## PdTaTe2 (P21/c), free-standing 2D crystal, 2 monolayers
r2SCAN+D3(BJ) results
remark: doubtful
electronic DOS in a window of about ±0.2 eV centered on the Fermi energy: 0.405 states/eV per atom

## Fe13Sn3 (Pm-3m)
PBEsol+DMFT results
maximum long-time d-shell magnetic moment in the paramagnetic phase: 2.531 μB
instantaneous d-shell moment (maximum over sites): 2.716 μB

## Pd2CuAl3 (P-3m1), (11-20) surface, 6.4 Å film
LDA results
remark: doubtful: it includes the strain energy of another functional's geometry
specific surface energy: 1.48 J m-2

## L12 CuPd3, Cd incorporated on the Cu sublattice, substituted fraction x = 1/8
r2SCAN results
electronic DOS in a window of about ±0.4 eV centered on the Fermi energy: 0.865 states/eV per atom

## TiS2, free-standing 2D crystal
HSE06 results
electron affinity χ: 5.49 eV

## Al8Cu4Zr (Immm), neutral vacancy on the Al sublattice (14-fold site), 26-atom simulation cell, with respect to the elemental phases
PET-OMAD-S (machine-learned potential) results
E_form: 0.78 eV

## La2BiTe (I41/amd)
r2SCAN+SOC results
V/N: 35.5 Å^3/atom

## Rb2ZrBr3Cl3 (Fmm2)
r2SCAN results
remark: doubtful
m_h* (harmonic average over directions): 1.109 m0